Computed values

silica [P1], Ag(Si) center (site 4 of 4), 1 of 8 replaced
functional: HSE06@PBE
calculated largest gap near EF: 4.296 eV
calculated energy separation between the highest filled and lowest empty states: 1.899 eV
total spin magnetic moment of the cell: 1 Bohr magnetons
maximum site-projected spin moment: 0.219 Bohr magnetons
experimental value: undoped SiO2 (amorphous): band gap 8.9 eV (approximate)

ordered TaAs0.5P0.5 [Imm2], neutral P(As) center, 36 atoms per supercell
functional: PBEsol
electronic DOS in a window of about ±0.4 eV centered on the Fermi energy: 0.191 states/eV per atom

SnGe2Te3 [Cm], (010) face, 8.5-Å-thick slab
functional: PBE
remark: doubtful: it includes the strain energy of another functional's geometry
surface energy γ: 0.16 J m⁻²

ordered HfGe0.5Si0.5Te [P-4m2], vanadium-on-Hf substitution, 1 of 8 replaced
functional: PBEsol
lattice parameter a: 3.655 Å
unit-cell parameter c: 9.448 Å
average of the 8 shortest interatomic distances from the doping site: 2.736 Å
relative change in volume per atom: 0.548 %

chalcopyrite lithium indium telluride, (110) face, 11.5-Å-thick slab
functional: rev-vdW-DF2
calculated VBM–CBM gap: 1.56 eV
experimental value: bulk LiInTe2 (tetragonal, I-42d): band gap 1.5 eV (direct)

IrCoNiSi6 [I4mm]
functional: PBE
electronic DOS in a window of about ±0.2 eV centered on the Fermi energy: 0.283 states/eV per atom

Ti2CN [R-3m], P(N) center, 25% P-doped
functional: AM05
electronic DOS in a window of about ±0.4 eV centered on the Fermi energy: 0.337 states/eV per atom

enargite-type copper selenophosphate, neutral V(P) center, 32 atoms per supercell
functional: PBEsol
calculated energy separation between the highest filled and lowest empty states: 0.000 eV

WVN2 [P-3m1]
functional: PBE
electronic DOS in a window of about ±0.2 eV centered on the Fermi energy: 0.509 states/eV per atom
mean Fermi velocity ⟨vF⟩: 4.808 10⁵ m/s

D022 vanadium trialuminide, (100) face, 7.5-Å-thick slab
functional: PBE
mean nearest-neighbour distance: 2.653 Å
separation of the film's two opposite outermost atomic planes: 5.784 Å
shortest interatomic distance d_min: 2.591 Å

In5Al2P7 [Cm], Ga(Al) center (site 1 of 2), 1 of 6 replaced
functional: PBEsol
ΔE_sub: 0.40 eV

Cr3Si-type Mo3Al
functional: AM05
electronic DOS in a window of about ±0.4 eV centered on the Fermi energy: 0.439 states/eV per atom

ordered Si1.5Ge0.5N2O [P1]
functional: LDA
remark: doubtful: it includes the strain energy of another functional's geometry
mixing energy relative to Si2N2O and Ge2N2O in the Cmc21 structure: 1.760 meV per atom

rock-salt SrTe [Fm-3m], (110) surface, 11.9 Å film
functional: RPBE
valence band maximum below the vacuum level: 3.97 eV

ordered YSc1.5Al0.5N3 [C2/m], (010) face, 14.6-Å-thick slab
functional: r2SCAN
calculated VBM–CBM gap: 0.81 eV

ordered NiGe0.5Si0.5 [P21/m], (010) face, 3.4-Å-thick slab
functional: PBE
mean nearest-neighbour distance: 2.262 Å
separation of the film's two opposite outermost atomic planes: 3.106 Å
shortest interatomic distance d_min: 2.221 Å

tantalum disulfide, neutral V(Ta) center in a sheet, 36 atoms per supercell
functional: LDA
thickness between the outermost atoms: 3.051 Å
average outward displacement of the defect's nearest neighbors: -0.024 Å
maximum displacement of a host atom from its unrelaxed position: 0.112 Å

V2RuIrO8 [P2/m]
functional: LDA
magnetization M: 0.02 Bohr magnetons per atom

bcc iron, (111) face, 5.6-Å-thick slab
functional: EAM (force field)
surface energy γ: 2.00 J m⁻²
experimental value: Fe (Im-3m): mean surface energy 2.1 J/m² (generally measured just below the melting point)

TlGa3Ge4Te4 [Cm], two-dimensional (2D) nanosheet, layer count 2
functional: PBEsol+D3
remark: doubtful: the gap is so narrow that the bands may be crossed or inverted
calculated VBM–CBM gap: 0.09 eV

TiCrC2 [R-3m]
functional: SevenNet-l3i5 (machine-learned potential)
lowest zone-centre optic mode frequency (negative when imaginary): 135.9 cm^-1

YScTa2O8 [P2], N(O) center (next to 1 Ta), 1 of 16 replaced
functional: SevenNet-0 (machine-learned potential)
ΔE_sub: 5.06 eV

MgCd2Zn3O6 [Cm], neutral Cd-on-Zn antisite (site 1 of 3), 36-atom cell, from the pure elements
functional: r2SCAN
formation energy E_f: 1.10 eV

Mg5Hg3 [P63/mcm], neutral Mg vacancy (5-fold site), 32-atom cell, Mg-rich
functional: r2SCAN
formation energy E_f: 1.17 eV

ordered Sn0.5Ge0.5O2 [Pmn21], neutral V(Ge) center, 24-atom supercell, referenced to the pure elements
functional: MACE-MPA-0 (machine-learned potential)
formation energy E_f: 10.39 eV

zinc oxide [P42/mnm], (100) face, 5.6-Å-thick slab
functional: PET-OMAD-S (machine-learned potential)
surface energy γ: 0.60 J m⁻²

CsOs2O6 [I41/amd], Ba(Cs) center, 1 of 4 replaced
functional: PBEsol
remark: doubtful
ΔE_sub: -2.22 eV

ScBiSb2Te6 [Pm]
functional: LDA
directionally averaged hole effective mass (harmonic mean): 0.109 mₑ
mixing energy relative to BiSbTe3 and ScSbTe3 in the P2/m structure: -1.480 meV per atom

ordered Hf0.5Zr0.5C [R-3m], neutral Zr(i) center, 28 atoms per supercell
functional: LDA
electronic DOS in a window of about ±0.4 eV centered on the Fermi energy: 0.247 states/eV per atom

GaVC2 [R3m], neutral Vac(C) center (next to 3 Ga and 1 V), 28 atoms per supercell
functional: PBE
remark: doubtful: the moment doesn't fit the electron count, so bands are partly filled on this k-mesh
total spin magnetic moment of the cell: 1.556 Bohr magnetons
maximum site-projected spin moment: 0.963 Bohr magnetons

CaSO4 [F-43m], (110) surface, 6.0 Å film
functional: PBEsol
surface energy γ: 0.19 J m⁻²

MoRu [P-6m2]
functional: PBE
volume: 14.8 A^3/atom